DFT results

GeSi₄C₄Sn (I-4, No. 82), Ga_Ge center, on 1 of 4 sublattice sites by DD-r2SCANH → calculated largest eigenvalue gap in the neighborhood of the Fermi level 1.116 eV, calculated highest occupied to lowest unoccupied eigenvalue gap 0.000 eV, total spin magnetic moment of the cell 1 μB, maximum atom-resolved spin moment 0.170 μB
HfCuGe₂ (P4/nmm, No. 129) by DFT (PBEsol) → DOS near EF (about ±0.4 eV) 0.367 states/eV per atom
Pt₂Cu (I4/mmm, No. 139) by r2SCAN+SOC → atomic volume 14.1 Å3/atom
Pt₉Cu₂In (P4/mmm, No. 123), neutral v_Pt center (site 3 of 4), 24 atoms/cell by MS2 → DOS near EF (about ±0.4 eV) 0.854 states/eV per atom
Nb5WC2N4 (Imm2), neutral Nb vacancy (site 3 of 3), 24-atom cell by r2SCAN+SOC → DOS near EF (about ±0.4 eV) 0.349 states/eV per atom
NaO (Cmce), (110) surface, 6.4 Å film by DFT (PBEsol) → calculated lowest direct bandgap 1.964 eV
Mn₂CuAs₂O₈ (P-1, No. 2), (001) slab, 12.3 Å thick layer by hybrid DFT (HSE06) → E_vac − E_CBM 4.50 eV
ordered BaTe₀.₇₅Se₀.₂₅ (Im-3m, No. 229) by DFT (PBEsol) (remark: doubtful: the cell and its end members may not have kept one structure) → mixing enthalpy with respect to Pm-3m BaTe and Pm-3m BaSe 23.01 meV per atom
La₂RhNiB₂N₂ (P-4m2, No. 115) by DFT (PBEsol) → DOS near EF (about ±0.4 eV) 0.300 states/eV per atom, Hill shear modulus 77.49 GPa, E_VRH 202.7 GPa, C11 252.4 GPa, C12 137.6 GPa, C13 128.7 GPa
ZrTa2WC4 (R3m), (11-20) surface, 6.3 Å film by HSE03 → calculated band gap 0.00 eV
Nb₂Rh₂InSb (I-42d, No. 122), neutral Rh_In center, 24 atoms/cell by DFT (r2SCAN) → calculated highest occupied to lowest unoccupied eigenvalue gap 0.000 eV
Pt₂Ni₂GeSi (P4mm, No. 99), neutral Ge_Ni center, relative to the pure elements, supercell of 24 atoms by optB88-vdW (remark: doubtful: it includes the strain energy of another functional's geometry) → energy of formation 3.82 eV